Task: estimate the rev-vdW-DF2 result for CoCp(CO)2 adsorbed on Co/Si-terminated CoSi(100) precovered with 15.4 H per nm² (1.56 nm² surface supercell).
Answer: minimum bond length from adsorbed-species cobalt to surface silicon 2.44 angstrom, shortest Co_ads–Co_surf distance 2.64 angstrom, minimum bond length from adsorbed-species carbon to surface cobalt 1.81 angstrom, longest Co–C bond in the adsorbed species 2.15 angstrom, longest intra-adsorbate C-C bond length 1.45 angstrom and longest C–O bond in the adsorbed species 1.19 angstrom